r²SCAN predicts that an O atom (bonded to 3 In; 2.93 Å from the defect) at an O vacancy holding one H (charge +1; as H on metal; the missing O was bonded to 1 In and 2 Zn; nearest metals Zn at 1.9 Å, Zn at 2.0 Å, In at 2.3 Å, Zn at 2.8 Å and Zn at 3.1 Å) in amorphous oxide with a metal composition of In:Ga:Zn = 5:1:6 (remark: not checked against measurements; a learned potential made the glass; includes a lasting rearrangement of the glass; without the cell's charged background, about 0.2 eV higher per unit of positive charge; with the core hole its sign may differ) has an initial-state oxygen 1s core-electron binding energy minus its mean value in the film without defects of -0.41 eV and a ΔE_B(O 1s, initial state) with respect to the same site in the defect-free cell of -0.07 eV.

HSE gives Pd_Si in zircon-type ZrSiO4 a minimum Pd–O interatomic distance in charge state -2 of 1.88 Å, a Pd displacement from the ideal lattice site, charge state -2 of 0.67 Å, a minimum Pd–O interatomic distance in charge state -3 of 1.95 Å, a Pd displacement from the ideal lattice site, charge state -3 of 0.85 Å, a minimum Pd–O interatomic distance in charge state -4 of 1.98 Å and a Pd displacement from the ideal lattice site, charge state -4 of 0.86 Å.

r2SCAN+rVV10 predicts that SiMe4 adsorbed on bare Pd(111) (coverage 0.95 per nm², intact) has an adsorbate net charge from Bader analysis of 0.02 e and an adsorbate-induced work-function shift, Δφ of -0.55 eV.

transition-state theory on RPBE//r2SCAN+rVV10 predicts that the etch step *AsH + HCl(g) → Cl (on 1 Ga) + *AsH-H (HCl splitting its H-Cl bond; once the site has reacted with 1 HCl) on clean GaAs(110) surface (1.35 nm² cell) (remark: not checked against measurements; a barrierless path may exist) has a log10(r/s⁻¹) for barrier crossing per vacant site from the gas at 1 Torr and 250 °C of -2.6, a log10(r/s⁻¹) for barrier crossing per vacant site from the gas at 1 Torr and 600 °C of -0.3, a log10(k/s⁻¹) for barrier crossing from the adsorbed state at 25 °C of 0.7 and a log10(k/s⁻¹) for barrier crossing from the adsorbed state at 250 °C of 6.0.

r²SCAN predicts that a Ga atom (bonded to 4 O at 1.80 to 1.90 Å) (the higher in coupling of 2 such) in non-crystalline Ga-Zn oxide of metal composition Ga:Zn = 1:2 (defect-free, quenched sample 5) (remark: such values missed their lab check; a learned potential made the glass) has a ⁷¹Ga quadrupole coupling C_Q (eQV_zz/h) of -10.6 MHz and a quadrupolar asymmetry of 0.77.

r2SCAN+rVV10 gives the reaction Zn-O + H2 → Zn-H + H-O of one molecule with one Zn-O bond in InGaZnO4 glass (at one 1.99 Å bond picked as typical, with the attacked Zn bonded to 4 O, and the leaving O to 3 Zn and 1 In at angles of 107°, 108° and 126° to the bond, before the molecule comes) (remark: a learned potential made the glass) a Bader effective charge of the Zn being attacked of 1.29 e and a partial charge (Bader) on the leaving O of -1.28 e.

r²SCAN gives an O atom (bonded to 3 Ga; 3.81 Å from the defect) at an O vacancy holding one H (charge -1; as H on metal; the missing O was bonded to 1 In and 2 Ga; nearest metals Ga at 1.4 Å, Ga at 1.6 Å, In at 2.4 Å, Ga at 2.9 Å and Ga at 3.4 Å) in non-crystalline In-Ga oxide of metal composition In:Ga = 1:5 (remark: such values missed their lab check; a learned potential made the glass; metals trap two of the electrons, and in HSE06 such forms are almost never as stable as charge +1) a ¹⁷O quadrupole coupling constant (C_Q) of 4.72 MHz and a quadrupolar asymmetry of 0.11.

HSE06 on r2SCAN geometries gives As on Si's site at the 90° Shockley partial in Si in Fd-3m (Burgers vector 1/6⟨112⟩, line along ⟨110⟩, glide plane (111), core structure: glide set, with the single-period reconstruction, one defect per 15.4 Å of line) (remark: the same calculation in r2SCAN missed its lab check) a binding energy to the dislocation (positive = attractive) at a Fermi level 0.1 eV above the VBM of 0.15 eV and a binding energy to the dislocation (positive = attractive) at a Fermi level 0.98 eV above the VBM of 0.56 eV.

B3LYP-D4/C-PCM predicts that the intermediate in the aqueous cleavage of the Si-Br bond of Si(SiH3)3-Br (a cluster model of silicon after a halogen's etch) by acid hydrolysis with H3O⁺ (1 further explicit water, etchant at 1 mol/L, associative path; at this point: adduct) has a Si-Br bond distance (bond to the leaving group) of 2.696 Å, a new Si–O bond length of 2.055 Å and an angle between the newly formed bond and the leaving-group bond of 178 °.

HISS predicts that C on Si's site next to Ti on Si's site in beta-Si3N4 in P63/m (net spin 1 μB at charge +1 and 0 μB at charge 0, in a metastable form at charge +1) (remark: such values missed their lab check) has an E_rel (q = +1, from the q = 0 geometry) of 0.84 eV, a Huang–Rhys S of the final charge state +1 after a vertical transition at the geometry of charge state 0 of 13, an effective vibrational quantum ħΩ at charge +1 along the generalized coordinate Q between charge states +1 and 0 of 58 meV, an E_rel (q = 0, from the q = +1 geometry) of 0.97 eV, a Huang–Rhys S of the final charge state 0 after a vertical transition at the geometry of charge state +1 of 13 and an effective vibrational quantum ħΩ at charge 0 along the generalized coordinate Q between charge states +1 and 0 of 66 meV.

RPBE//rev-vdW-DF2 gives the reaction SiI* + H* → HI* + Si* on Si-terminated NiSi2(111) precovered with 15.6 Si per nm² (1.15 nm² cell) (remark: not checked against measurements; the surface itself rearranges; an adsorbed state may be short-lived) a reaction energy for separately adsorbed reactants and products of 1.28 eV.

G0W0@ωB97X-D3(BJ)//ωB97X-D3(BJ) gives gaseous TaF5(PH3) (name: pentafluoro(phosphine)tantalum) (remark: not checked against measurements) a negative of the energy of occupied level 1 relative to vacuum, counted from the highest, degenerate levels grouped of 12.2 eV, a negative of the energy of occupied level 2 relative to vacuum, counted from the highest, degenerate levels grouped of 14.2 eV, a negative of the energy of occupied level 3 relative to vacuum, counted from the highest, degenerate levels grouped of 14.8 eV, a negative of the energy of occupied level 4 relative to vacuum, counted from the highest, degenerate levels grouped of 15.4 eV, a negative of the energy of occupied level 5 relative to vacuum, counted from the highest, degenerate levels grouped of 15.7 eV and a negative of the energy of occupied level 6 relative to vacuum, counted from the highest, degenerate levels grouped of 15.7 eV.

r2SCAN+rVV10 on rev-vdW-DF2 geometries predicts that an ordered monolayer of the sulfonic acid C6H6O3S (R-SO3H → RSO3* + ½ H2, R = phenyl) on pristine Cu(100) (5.26 molecules per nm², 2 per cell) (remark: this kind of calculation missed its lab check; such changes were mostly too negative) has a work function difference (coated minus uncoated) of -1.79 eV.

LC-ωPBE-D3(BJ)/SMD//B3LYP-D4 predicts that the aqueous cleavage of the Ge-Ge bond of Ge(OH)2-Ge on an edge of a ten-atom cage cut from germanium and capped with H, as on a (100) face (a cluster model of germanium) by water (3 further explicit waters, in pure water, an alternative to the lowest path found, direct path with no adduct) (remark: this method missed its lab check; ωB97M-V's barriers for Ge and SiGe are far above those from measured etch rates) has a Gibbs free energy of activation ΔG‡ at 25 °C for the greatest climb from the reactants or any previously reached minimum of 151.3 kJ mol⁻¹.

r²SCAN gives magnesium and zirconium co-doped AlN, hexagonal BN-like polymorph with planarity enforced, 8.33% and 8.33% of cation sites respectively (clamped to the wurtzite phase's (0001) plane at -2% biaxial strain, one quasi-random Al40Mg4Zr4N48 cell) (remark: the same calculation in HSE06 missed its lab check) a computed E_g (counting any defect levels) of 2.14 eV.

rev-vdW-DF2//r2SCAN+rVV10 gives the etch step (*Ge)GeCl3 + H(g) → *Ge• + GeHCl3(g) (H• breaking the last Ge-Ge back bond) on Ge(111), with one H on each top Ge atom (1.25 nm² cell) (remark: not checked against measurements) a reactant adsorption energy before reaction (negative means binding) of -0.04 eV and a reaction energy from the separated reactants to the separated products, at the best site found of -0.76 eV.

r²SCAN predicts that an O atom (bonded to 1 In, 1 Ga and 1 Zn; to 2 In, 1 Ga and 1 Zn without the defect; 2.39 Å from the defect) at an O vacancy holding two H (charge 0; as two H on metals; the missing O was bonded to 4 In; nearest metals In at 2.2 Å, In at 2.3 Å, In at 2.4 Å, In at 2.8 Å and Zn at 3.0 Å) in amorphous oxide with a metal composition of In:Ga:Zn = 2:1:3 (remark: such values missed their lab check; a learned potential made the glass) has a ¹⁷O quadrupole coupling constant (C_Q) of 5.13 MHz and a quadrupolar asymmetry of 0.31.

CCSD(T) with a fixed core hole on r2SCAN+rVV10 geometries gives a B atom (bonded to 3 H) of gaseous borane (BH3) (isolated molecule) a B 1s BE shift from B with 3 bonded Cl neighbors in BCl3 vapor of -2.22 eV.

HSE gives the (Zn_Ga–V_N) defect complex in wurtzite GaN in P6_3mc (charge +1, spin 1/2, about Cs symmetry, nucleus: Ga with 4 N at 1.93 to 1.99 Å, 6.24 Å from the atom with the most spin) (remark: this charge is never the stable one) a ⁶⁹Ga quadrupole coupling constant of 13.0 MHz, a η_EFG of 0.46, a Voronoi atomic spin population ρ of 0.003 electrons, a s contribution to the site's PAW-sphere spin magnetisation of 0.001 electrons, a local p-channel spin population (PAW-sphere projection) of 0.001 electrons and an atomic d spin population ρ_d (PAW sphere) of 0.001 electrons.

r2SCAN+rVV10//rev-vdW-DF2 gives the elementary step *CH3CH → *CH2CH + *H on the Si/Ti-terminated (131) facet of TiSi2 (C54 structure, a < b < c) (remark: not checked against measurements) a reaction energy for separately adsorbed reactants and products of 0.27 eV.

HSE06 ΔSCF predicts that an O atom (bonded to 1 Ga at 1.84 Å and 2 In at 2.11 to 2.26 Å; 1.5 Å from the defect's centre; 5.0 Å into the amorphous InGaZnO4 from the interface) at interstitial H (charge +1; 4.0 Å into the amorphous InGaZnO4 from the interface) in a stack of amorphous HfO2 on amorphous InGaZnO4 (remark: atoms' shifts narrowly missed their lab check; one small model of the interface) has an E_B(O 1s, with defect) − E_B(O 1s, same atom without defect) of 0.60 eV.

a mean-field microkinetic model on rev-vdW-DF2 (worse than guessing on published processes) predicts that thermal ALD of ZrAl3 on Al-terminated D023-ZrAl3(110) from ZrCpCl3, then AlI3, then H2 (doses: 10 Pa for 2 s then 100 Pa for 10 s then 100 Pa for 10 s, with 5 s purges) (remark: this model missed its lab check; the model has no sink for the precursor's carbon, so any that stays limits growth; saturation is unsure, as dense layers rebuild the surface; etching, with solid C favoured; that may be false, as this functional puts deposition too far uphill; the amount may depend on the film's assumed reach) has a net areal density of Al atoms added per cycle at 400 °C of -11 atoms/nm² and a net areal density of Zr atoms added per cycle at 400 °C of -3.8 atoms/nm².

HSE gives the (N_O–Si_La) defect complex in hexagonal La2O3 in P-3m1 (charge -1, spin 1/2, on the O site with 4 La at a mean 2.39 Å, about C1 symmetry, nucleus: La with 7 O at 2.33 to 2.85 Å, 3.76 Å from the atom with the most spin) (remark: this charge is never the stable one; the cell is far too small for this state; the isotropic part lacks core polarization) a smallest-magnitude principal value of the HFC tensor A(¹³⁹La) of 50.3 MHz, an intermediate-magnitude principal value of the ¹³⁹La hyperfine tensor of 55.6 MHz and a largest-magnitude principal value of the ¹³⁹La hyperfine tensor of 69.2 MHz.

RPBE//rev-vdW-DF2 gives the reaction SiH3CH3* → SiH2CH3* + H* on Ni/Si-terminated NiSi(111) precovered with 1.9 (Cp) per nm² (1.54 nm² cell) (remark: the clean surface's cell may differ in width) a ΔΔE_TS (covered − clean, each vs. gas phase) of -0.04 eV.